First-principles data

When Sn2Ge3S2Se3 (#160) (pressurized to 0.5 GPa) is calculated with MS0 (remark: doubtful: the gap is so narrow that the bands may be crossed or inverted), the calculated min. direct gap is 0.368 eV.

When LaRu2GeP (I4mm) (on the lattice of SrRu2GeP) is calculated with HSE06 hybrid DFT, the density of states within about 0.2 eV of the Fermi energy is 0.350 states/eV per atom.

We ran DFT (PBEsol) on Au2AgZn (P4/mmm) (at 12 GPa) (remark: without LO-TO splitting) and found that its highest-frequency Γ mode without LO–TO splitting is 210 cm^-1.

When Ba4O3F (#221) is calculated with DFT-LDA, the formation energy is -2.84 eV per atom.

We ran HISS on Ga4AlPSb4 (#160) and found that its volume is 26.7 A^3/atom.

When NaFeO6I (#149) is calculated with HSE06 hybrid DFT, the maximum atom-resolved spin moment is 1.871 μB.

We ran DFT (PBEsol) on the lithium silver indium telluride LiAgIn2Te4 (#82) (at the lattice parameters of LiAgGa2Te4) (remark: doubtful) and found that its average high-frequency dielectric constant is 9.231 and its static refractive index n(0) averaged over directions is 3.038.

When Sn3Si2Ge (Imm2) (-1.5% biaxial strain in the (001) plane) is calculated with LAK, the calculated E_g is 0.75 eV.

When Sn3TeS3Se2 (Cm) is calculated with HSE06+D3(BJ), the calculated E_g is 0.57 eV.

When KLi2AsBr6 (#148) is calculated with GAM, the hole effective mass m_h* harmonically averaged over directions is 2.385 m0.

When ordered ZrSb0.5P0.5 (#194) is calculated with DFT (PBEsol), the density of states within about 0.2 eV of the Fermi energy is 0.242 states/eV per atom.

When ordered BaSe0.25Te0.75 (#65) is calculated with HSE06 hybrid DFT, the lowest optical-branch frequency at the BZ center (negative for an imaginary mode) is 44.48 cm^-1.